Calculated properties

BiSbSeTe2 (space group C2/m), sheet, 1 layer
functional: r²SCAN+D4
remark: doubtful: it includes the strain energy of another functional's geometry
heat of formation: -0.22 eV atom⁻¹

hexagonal V3TaNb2C6 (space group P-6, no. 174)
functional: DFT (PBEsol)
heat of formation: 0.00 eV atom⁻¹

SrIrO3 (space group Cmcm)
functional: SevenNet-l3i5 (machine-learned potential)
heat of formation: -1.64 eV atom⁻¹

B2 RuSi
functional: MACE-MPA-0 (machine-learned potential)
heat of formation: -0.64 eV atom⁻¹
experimental value: RuSi (phase not stated): formation enthalpy = -84.098 kJ/mol